According to HSE06 ΔSCF on r²SCAN+rVV10 geometries, an F atom (bonded to Si of the surface; one of 2 alike) of reacted SF6 (split into F4S (with no bond to the surface) and 2 × F (on Si)) on Si0.5Ge0.5(100)-(2×1), with one H on each dimer atom (coverage 0.82 per nm²) (remark: not checked against measurements; one random arrangement of the alloy; other products may be lower) has a F 1s binding energy shift relative to F bonded to S in gas-phase SF6 of -4.40 eV.